Computed values

the gas-phase ligand exchange Al(C2H5)(CH3)Cl + Zn(C2H5)2 → Al(C2H5)2Cl + Zn(C2H5)(CH3)
functional: ωB97X-D3(BJ)
ΔS of reaction at 1 bar and 298 K: -6.3 J/(mol K)
zero-point energy difference (products minus reactants): 0.0 kJ/mol

bare TiN(100), ordered monolayer of the alcohol C10H5F17O (R-OH → RO* + ½ H2, R = 1H,1H,2H,2H-perfluorodecyl)
functional: optB88-vdW on rev-vdW-DF2 geometries
remark: not checked against measurements; a small difference, which magnifies errors
differential reaction energy per molecule from 2.80 to 3.20 molecules/nm² (negative = favorable): -3.1 eV
differential reaction energy per molecule from 3.20 to 3.74 molecules/nm² (negative = favorable): -2.7 eV

a-SiO₂ (4.1 OH/nm²), band of the skeletal bend at N bonded to two C and Hf (mixed with the skeletal bend at Hf bonded to N and three O; one mode per cell) at the reacting site after the step (O)2Hf(NEtMe)2* + H2O → (O)2Hf(NEtMe)(OH)* + HNEtMe (earlier: Hf(NEtMe)4 binds at O-H and loses NEtMe as HNEtMe, then the grafted group loses NEtMe as HNEtMe to another O-H), A_cell = 1.5 nm²
functional: DFT (PBEsol)
remark: not checked against measurements; one small patch, and a learned potential made the glass; the product may have lower forms
infrared band strength per cell for out-of-plane polarisation: 3.4 km/mol

gaseous Co(CO)(NO)(thf), name: carbonyl(nitrosyl)(tetrahydrofuran)cobalt
functional: B2GP-PLYP-D3(BJ)//ωB97X-D3(BJ)
remark: not checked against measurements
ionisation energy (vertical): 6.74 eV
IE_ad: 6.36 eV
adiabatic electron affinity (AEA) with the anion as a loose complex of fragments: 1.13 eV

bare Au(111) surface, ordered monolayer of the phosphonic acid C6H7O3P (R-PO(OH)2 → RPO3* + H2, R = phenyl), surface density 4.58 molecules per nm², 2 in each cell
functional: rev-vdW-DF2
remark: without the herringbone reconstruction
mean number of surface anchoring bonds: 3 per molecule
mean O_ads–Au_surf bond length: 2.14 Å

•N≡Ga3 dangling bond with an added F, near the interface of SiO₂ on polar-face GaN, d = 1.1 Å into GaN, interface 2: N-polar GaN(000-1)/SiO₂
functional: hybrid DFT (HSE06)
remark: one site in one model; the site was built around H, so may be tight; a lower structure may be missing; the passivant doesn't stay bonded at the defect; the defect moves or rebonds away from this site; not checked against measurements
binding energy Eb referenced to an isolated F atom, positive for a bound state, with the defect charge unchanged at -1: 1.74 eV
binding energy with respect to free atomic fluorine for a Fermi level at the GaN conduction-band edge (positive means favourable): 2.71 eV

a free-standing (001) film of 6 cation layers cut from tetragonal (P42/nmc) ZrO2, indexed on a 3.6 × 3.6 × 5.2 Å cell, with 1 × (O added as a peroxide) on each face per 26 Å² cell
functional: one-shot HSE06 on r²SCAN+rVV10 orbitals and geometries
remark: not checked against measurements; the bare film is only metastable
surface peroxide formation energy E_f per extra O atom (bare slab reference, O₂ reservoir, negative if favorable): 0.222 eV
ΔIP vs. bare film (bulk VBM reference, mean of both surfaces): 0.08 eV

rhombohedral LaAlO3 in R-3c, Li on La's site
functional: r²SCAN with HSE06 band edges
remark: a further charge may be stable
most positive stable charge state: 0.00 e
lowest stable defect charge state: -2 e

P42/nmc ZrO₂ with Se replacing 6.25% of the anions, no external stress, supercell composition Zr₃₂O₆₀Se₄
functional: HSE06 on r²SCAN+rVV10 geometries
remark: not checked against measurements; the tetragonal cell is distorted, and is tetragonal only on average
theoretical band gap (counting any defect levels): 3.15 eV

interstitial Cu atom in the vicinity of the a-HfO₂/a-In₃GaZn₂O₈ interface, 0.5 Å into the amorphous In3GaZn2O8 from interface 2, bonded to 4 O + 1 Zn at charge +3, bonded to 2 O + 1 Zn at charge +1, Fermi level at the VBM of amorphous In3GaZn2O8, against fcc Cu
functional: HISS
remark: one site in one model; includes a wider rearrangement of the stack; a hybrid's energy for a metal is a doubtful reference; not checked against measurements
defect formation energy E_f for q = +2: -4.68 eV
defect formation energy E_f for q = +1: -1.94 eV

H-Si(110) surface with each top Si atom singly terminated, etch step (*Si)SiF3 → *SiF + SiF2(g) (SiF2 leaving; once the site has reacted with 2 HF), 1.25 nm² slab model
functional: r²SCAN+rVV10
remark: its k-points omit Γ, so the gap may be too wide; may include the relief of strain in an etched pit
highest occupied energy level of the slab relative to vacuum after the reaction step and removal of any gaseous product: -5.40 eV
E_LUMO − E_vac of the slab (after the step, any gaseous product desorbed): -3.31 eV

gallium zinc oxide (amorphous, 1 Ga per 5 Zn), Zn atom (bonded to 4 O; 3.45 Å from the defect) at interstitial H (charge -1; as H on metal; nearest metals Zn at 1.7 Å, Zn at 1.7 Å, Zn at 2.2 Å, Zn at 2.8 Å and Zn at 3.4 Å)
functional: DFT (r2SCAN)
remark: not checked against measurements; a learned potential made the glass; usually not the lowest form at this charge; without the cell's charged background, about 0.2 eV higher per unit of positive charge; with the core hole its sign may differ
initial-state chemical shift of the Zn 1s binding energy from its mean in the defect-free film: -0.44 eV
initial-state Zn 1s core-level shift (CLS) from the same atom's binding energy in the pristine structure: -0.27 eV